Relaxed structures from a DFT study of Al on Y's site next to Hf on Y's site in Y2O3 (Ia-3)

They can include metastable forms, forms that only their symmetry keeps from distorting, and reference structures, such as a clean host or a free molecule. Many lattices were held, and may come from another functional. Learned potentials proposed many of the starting structures, and made any amorphous part.

A supercell with the defect (1 Al, 1 Hf, 48 O and 30 Y atoms, net moment 1 μB), relaxed in r2SCAN:
80
Lattice="0 10.6089 0 0 0 -10.6089 -10.6089 0 0" pbc="T T T"
Hf -0.024 0.008 -10.576
Y -2.655 2.271 -10.577
Y -7.993 3.011 -10.582
O -3.81 3.927 -9.569
O -9.119 6.742 -9.574
O -1.47 9.277 -9.603
O -6.801 1.412 -9.547
O -4.251 6.809 -9.259
O -6.417 9.144 -9.322
O -0.993 1.416 -9.224
O -9.573 3.865 -9.192
O -3.955 1.022 -9.135
O -6.681 4.294 -9.11
O -1.38 6.382 -9.117
O -9.32 9.696 -9.142
Y -5.301 2.675 -8.29
Y -0.004 7.98 -8.298
Y -7.65 0.034 -7.962
Y -8.3 5.338 -7.95
Y -2.974 5.288 -7.95
Y -2.3 10.594 -7.946
Y -5.323 7.949 -7.668
Y -10.585 2.645 -7.6
O -1.345 4.249 -6.784
O -6.662 6.349 -6.788
O -3.93 9.523 -6.84
O -9.241 1.052 -6.679
O -6.371 1.506 -6.677
O -4.221 3.782 -6.669
O -9.541 6.84 -6.674
O -1.029 9.135 -6.65
O -1.483 1.366 -6.395
O -3.808 6.668 -6.375
O -6.82 9.231 -6.41
O -9.082 3.922 -6.323
Y -5.281 10.58 -5.364
Y -7.936 2.288 -5.273
Y -10.585 5.319 -5.283
Y -5.265 5.275 -5.313
Y -7.922 7.623 -5.287
Y -2.634 8.26 -5.31
Y -2.556 2.934 -5.217
Y -0.055 0.076 -5.147
O -3.9 1.366 -4.308
O -6.772 3.889 -4.248
O -1.484 6.664 -4.249
O -4.246 9.111 -3.954
O -8.887 9.285 -4.042
O -0.925 3.851 -3.889
O -6.32 6.768 -3.941
O -6.684 0.89 -3.827
O -3.895 4.221 -3.788
O -9.207 6.387 -3.797
O -1.361 9.468 -3.788
O -9.245 1.263 -3.611
Al -8.022 10.549 -3.072
Y -5.3 2.635 -3.004
Y -10.59 7.968 -2.929
Y -2.96 0.034 -2.713
Y -7.615 5.288 -2.649
Y -2.28 5.275 -2.642
Y -0.024 2.492 -2.272
Y -5.346 7.987 -2.347
O -7.007 9.743 -1.74
O -9.231 4.23 -1.502
O -3.946 6.381 -1.529
O -4.232 1.509 -1.401
O -6.345 3.815 -1.374
O -1.062 6.756 -1.377
O -1.381 0.844 -1.301
O -9.888 9.133 -1.172
O -6.835 6.756 -1.069
O -3.927 9.252 -1.059
O -1.484 3.851 -1.03
O -9.37 1.42 -0.634
Y -5.369 0.065 -0.05
Y -8.063 8.392 -0.083
Y -5.311 5.326 -0.016
Y -0.004 5.291 -0.005
Y -2.667 7.647 -0.034

A supercell with the defect (1 Al, 1 Hf, 48 O and 30 Y atoms, net moment 1 μB), relaxed in HSE06:
80
Lattice="0 10.6089 0 0 0 -10.6089 -10.6089 0 0" pbc="T T T"
Hf -0.023 0.008 -10.577
Y -2.655 2.268 -10.579
Y -7.996 3.014 -10.579
O -3.813 3.927 -9.569
O -9.124 6.745 -9.574
O -1.467 9.272 -9.595
O -6.798 1.412 -9.548
O -4.252 6.805 -9.256
O -6.415 9.151 -9.317
O -1.002 1.412 -9.222
O -9.572 3.871 -9.19
O -3.953 1.027 -9.139
O -6.684 4.289 -9.112
O -1.382 6.38 -9.118
O -9.313 9.694 -9.142
Y -5.301 2.675 -8.295
Y -0.005 7.979 -8.303
Y -7.642 0.033 -7.962
Y -8.304 5.339 -7.951
Y -2.978 5.286 -7.947
Y -2.295 10.594 -7.945
Y -5.32 7.949 -7.662
Y -10.585 2.647 -7.597
O -1.348 4.246 -6.78
O -6.664 6.351 -6.787
O -3.927 9.524 -6.839
O -9.238 1.055 -6.676
O -6.368 1.502 -6.681
O -4.227 3.787 -6.672
O -9.541 6.838 -6.675
O -1.031 9.139 -6.652
O -1.477 1.367 -6.392
O -3.81 6.668 -6.373
O -6.814 9.229 -6.408
O -9.085 3.922 -6.327
Y -5.278 10.579 -5.363
Y -7.932 2.287 -5.28
Y -10.586 5.319 -5.282
Y -5.266 5.275 -5.314
Y -7.921 7.618 -5.288
Y -2.631 8.263 -5.31
Y -0.058 0.081 -5.15
Y -2.556 2.933 -5.214
O -3.905 1.366 -4.303
O -6.77 3.888 -4.245
O -1.479 6.667 -4.248
O -4.24 9.11 -3.954
O -8.89 9.283 -4.046
O -0.932 3.858 -3.891
O -6.325 6.765 -3.941
O -6.684 0.891 -3.84
O -3.896 4.221 -3.789
O -9.208 6.388 -3.798
O -1.359 9.47 -3.792
O -9.245 1.272 -3.62
Al -8.02 10.549 -3.084
Y -5.298 2.638 -3.006
Y -10.593 7.969 -2.928
Y -2.961 0.034 -2.715
Y -7.613 5.289 -2.648
Y -2.276 5.275 -2.644
Y -0.025 2.495 -2.268
Y -5.341 7.981 -2.347
O -7.009 9.747 -1.745
O -9.228 4.232 -1.496
O -3.944 6.378 -1.525
O -4.232 1.507 -1.401
O -6.348 3.819 -1.374
O -1.064 6.75 -1.378
O -1.38 0.84 -1.299
O -9.888 9.126 -1.163
O -6.83 6.761 -1.071
O -3.934 9.246 -1.058
O -1.48 3.847 -1.032
O -9.382 1.429 -0.626
Y -8.06 8.396 -0.081
Y -5.362 0.067 -0.046
Y -5.312 5.325 -0.015
Y -0.004 5.291 -0.005
Y -2.669 7.639 -0.031

A supercell with the defect (1 Al, 1 Hf, 48 O and 30 Y atoms, net moment 1 μB), relaxed in PBEsol:
80
Lattice="0 10.6089 0 0 0 -10.6089 -10.6089 0 0" pbc="T T T"
Hf -0.022 0.009 -10.579
Y -2.656 2.267 -10.581
Y -7.992 3.02 -10.578
O -3.818 3.923 -9.568
O -9.129 6.742 -9.573
O -1.465 9.274 -9.599
O -6.796 1.411 -9.544
O -4.25 6.799 -9.253
O -6.42 9.148 -9.317
O -1.002 1.416 -9.225
O -9.571 3.869 -9.191
O -3.953 1.025 -9.141
O -6.685 4.288 -9.113
O -1.384 6.383 -9.122
O -9.314 9.688 -9.146
Y -5.302 2.674 -8.297
Y -0.006 7.978 -8.304
Y -7.64 0.031 -7.961
Y -8.309 5.337 -7.949
Y -2.983 5.287 -7.949
Y -2.293 10.594 -7.946
Y -5.32 7.948 -7.657
Y -10.586 2.647 -7.594
O -1.352 4.246 -6.776
O -6.667 6.352 -6.784
O -3.926 9.521 -6.83
O -9.236 1.059 -6.684
O -6.369 1.497 -6.677
O -4.226 3.791 -6.674
O -9.543 6.829 -6.677
O -1.037 9.139 -6.657
O -1.473 1.366 -6.393
O -3.816 6.67 -6.375
O -6.807 9.228 -6.41
O -9.092 3.922 -6.326
Y -5.279 10.58 -5.359
Y -7.934 2.285 -5.279
Y -10.588 5.317 -5.281
Y -5.269 5.276 -5.314
Y -7.925 7.616 -5.291
Y -2.633 8.267 -5.31
Y -0.046 0.067 -5.164
Y -2.56 2.942 -5.222
O -3.896 1.367 -4.301
O -6.769 3.889 -4.244
O -1.478 6.667 -4.244
O -8.898 9.277 -4.051
O -0.942 3.851 -3.887
O -6.327 6.766 -3.94
O -4.24 9.114 -3.95
O -6.682 0.901 -3.83
O -3.896 4.221 -3.796
O -9.208 6.387 -3.805
O -1.36 9.475 -3.799
O -9.258 1.272 -3.628
Al -8.028 10.545 -3.067
Y -5.296 2.639 -3.007
Y -10.594 7.967 -2.936
Y -2.971 0.028 -2.71
Y -7.61 5.29 -2.648
Y -2.276 5.274 -2.642
Y -0.019 2.502 -2.26
Y -5.342 7.98 -2.341
O -6.994 9.731 -1.731
O -9.227 4.233 -1.493
O -3.943 6.381 -1.519
O -4.232 1.499 -1.401
O -6.347 3.823 -1.376
O -1.066 6.754 -1.378
O -1.38 0.853 -1.311
O -9.877 9.136 -1.179
O -6.826 6.755 -1.069
O -3.928 9.246 -1.058
O -1.475 3.852 -1.029
O -9.374 1.434 -0.636
Y -8.061 8.393 -0.079
Y -5.363 0.062 -0.043
Y -5.312 5.325 -0.014
Y -0.004 5.294 -0.004
Y -2.669 7.636 -0.03

A supercell with the defect (1 Al, 1 Hf, 48 O and 30 Y atoms, net moment 1 μB), relaxed in RPBE:
80
Lattice="0 10.6089 0 0 0 -10.6089 -10.6089 0 0" pbc="T T T"
Hf -0.013 0.008 -10.583
Y -2.658 2.273 -10.578
Y -7.991 3.008 -10.589
O -3.806 3.929 -9.576
O -9.116 6.733 -9.578
O -1.479 9.276 -9.605
O -6.808 1.408 -9.546
O -4.257 6.814 -9.262
O -6.41 9.133 -9.321
O -0.988 1.432 -9.23
O -9.575 3.851 -9.199
O -3.957 1.018 -9.127
O -6.679 4.295 -9.105
O -1.379 6.375 -9.11
O -9.318 9.691 -9.129
Y -5.302 2.674 -8.288
Y -0.007 7.976 -8.296
Y -7.649 0.033 -7.958
Y -8.3 5.335 -7.952
Y -2.975 5.286 -7.949
Y -2.3 10.593 -7.947
Y -5.324 7.949 -7.668
Y -10.584 2.646 -7.599
O -1.345 4.253 -6.791
O -6.662 6.345 -6.795
O -3.933 9.528 -6.845
O -9.243 1.046 -6.686
O -6.367 1.513 -6.67
O -4.227 3.775 -6.666
O -9.546 6.846 -6.672
O -1.025 9.13 -6.646
O -1.487 1.364 -6.391
O -3.804 6.665 -6.371
O -6.826 9.233 -6.407
O -9.078 3.925 -6.321
Y -5.285 10.579 -5.359
Y -7.94 2.29 -5.273
Y -10.587 5.32 -5.286
Y -5.267 5.276 -5.313
Y -7.925 7.626 -5.287
Y -2.636 8.26 -5.31
Y -2.556 2.933 -5.215
Y -0.058 0.078 -5.147
O -3.894 1.364 -4.314
O -6.783 3.897 -4.251
O -1.492 6.659 -4.255
O -4.251 9.104 -3.955
O -8.887 9.286 -4.042
O -0.921 3.842 -3.894
O -6.319 6.779 -3.944
O -6.681 0.899 -3.807
O -3.9 4.226 -3.782
O -9.212 6.383 -3.793
O -1.362 9.472 -3.782
O -9.26 1.282 -3.623
Y -5.303 2.638 -3.004
Al -8.034 10.556 -3.044
Y -10.591 7.965 -2.932
Y -2.963 0.037 -2.717
Y -7.618 5.289 -2.649
Y -2.283 5.276 -2.641
Y -0.03 2.494 -2.281
Y -5.347 7.988 -2.344
O -6.993 9.745 -1.721
O -9.236 4.232 -1.511
O -3.95 6.377 -1.538
O -4.238 1.516 -1.397
O -6.343 3.807 -1.372
O -1.06 6.762 -1.375
O -1.377 0.845 -1.317
O -9.873 9.123 -1.181
O -6.839 6.75 -1.063
O -3.919 9.253 -1.053
O -1.492 3.855 -1.026
O -9.329 1.396 -0.673
Y -8.056 8.383 -0.077
Y -5.371 0.063 -0.05
Y -5.312 5.325 -0.017
Y -0.005 5.289 -0.006
Y -2.67 7.646 -0.034
